r2SCAN+D3(BJ) gives beta-InSe (space group P63/mmc) (started as P63/mmc) an atomic volume of 29.7 Å³ per atom. HSE06 gives SnCoLa5 (space group P4/mmm, tetragonal) (-1.2% biaxial strain in the (001) plane) a DOS near E_F (about ±0.2 eV) of 0.757 states/eV per atom.